First-principles data

* α-Mg₃Bi₂: PBE formation energy per atom -0.22 eV/atom [experiment: formation enthalpy = -30.3 kcal/mol (298 K)]
* cubic Laves phase LuAl₂: PET-MAD (a learned potential that was trained on r2SCAN), at its own relaxed structure and not DFT's formation energy per atom -0.51 eV/atom
* ReSi (P2₁3, no. 198): HSE06, corrected for spin-orbit coupling formation energy per atom -0.33 eV/atom [experiment: formation enthalpy = -52.9 kJ/mol, or -0.274 eV/atom (298 K)]
* NaBa₂Cu₃S₅ (C2/m, no. 12): PBE formation energy per atom -1.02 eV/atom